Calculated properties

We ran r2SCAN+rVV10 on Fm-3m NaCl(100) with a Fm-3m Ag(100) overlayer (remark: this method failed a lab check: work of separation) and found that its ideal work of separation (W_sep) is 0.383 J/m².
When F-43m ZnTe(110) with a Fm-3m Au(111) overlayer is calculated with r2SCAN+rVV10, the minimum distance across the interface d_min is 2.60 angstrom and the dipole-induced potential shift at the interface is 0.742 eV.
We ran r2SCAN+rVV10 on Pnma LaYO3(001) with a F-43m SiC(110) overlayer and found that its ideal work of separation (W_sep) is 2.36 J/m², its minimum distance across the interface d_min is 1.66 angstrom and its dipole-induced potential shift at the interface is 2.29 eV.
When rhombohedral CaCdHf2O6 [R-3] (partner: Ru(0001)) is calculated with r²SCAN, the work of adhesion Wad on Ru(0001) (r2SCAN) is 0.76 J/m² and the interfacial energy with Ru(0001) (r2SCAN) is 2.83 J/m².
When Fm-3m KCl(100) with an I4_1/amd MoB(001) overlayer, lattice match 2 is calculated with r2SCAN+rVV10, the minimum distance across the interface d_min is 2.83 angstrom and the dipole-induced potential shift at the interface is 1.44 eV.
We ran r2SCAN+rVV10 with HSE06 band edges on the Fm-3m CaF2(111)/P-3m1 SnSe2(0001) heterojunction and found that its barrier height for holes going from the film to the substrate is -2.99 eV and its barrier height for electrons going from the substrate to the film is 5.23 eV.
When Pm-3m KMgF3(100) with a Pm-3m Ti3AlN(100) overlayer is calculated with r2SCAN+rVV10 (remark: this method failed a lab check: work of separation), the ideal work of separation (W_sep) is 1.43 J/m².
We ran HSE06 with spin–orbit coupling on InGaAs (18.75% In)/In0.25Al0.4375Ga0.3125As0.875P0.125 (substrate: GaAs(001)) and found that its barrier height for electrons going from the first layer to the second layer is 0.412 eV, its barrier height for holes going from the first layer to the second layer is 0.281 eV, its calculated bandgap of the first layer is 1.03 eV and its calculated bandgap of the second layer is 1.73 eV.